Simulation summary

formula	space group	system	functional	remark	result	experimental value
hcp Tm	-	uniaxial strain ε = -3% along [11-20]	PBEsol	-	average Fermi velocity 0.444 10⁵ m/s; spin polarization near the Fermi level -89.01 %; largest local spin magnetic moment μ_spin 1.205 μB; uniaxial stress σ (positive in tension) -1.106 GPa	unstrained Tm (hexagonal, P63/mmc): ordered moment 7 μB (for Tm, neutron diffraction)
Ba3SrCo4O12	Pm, #6	magnetic ordering: ferromagnetic	r2SCAN	doubtful: it includes the strain energy of another functional's geometry	formation enthalpy -2.04 eV atom⁻¹	-
ordered WSe0.75Te1.25	P3m1, #156	-	rev-vdW-DF2	-	theoretical density 9.458 g/cm3; mean nearest-neighbour (NN) spacing 2.647 Å; a 3.447 Å; average of the 6 shortest interatomic distances from the W site 2.667 Å	-
In8N7As	Cm, #8	-	PBE	-	cell volume per atom 17.4 Å³/atom	-
KMgP	P4/nmm	-	PBEsol	-	cell volume per atom 24.4 Å³/atom	-
HfZr2NbO8	I-4, #82	uniaxial strain ε = -3% along [001]	LDA	doubtful	N(E) within ~0.4 eV of EF 0.327 states/eV per atom	-
ordered GaSe0.875S0.125	P3m1, #156	biaxially strained by -0.5% in the (0001) plane	PBE+D3(BJ)	-	a 3.733 Å; length of lattice vector c 31.66 Å; theoretical density 4.967 g/cm3; mean nearest-neighbour (NN) spacing 2.445 Å; minimum first-shell coordination distance d_min of Ga 2.385 Å; distance from Ga to its farthest first-shell neighbor 2.466 Å	-
Cr6WO12	R-3, #148	-	PBE+U	-	net magnetization 0.95 μB/atom	-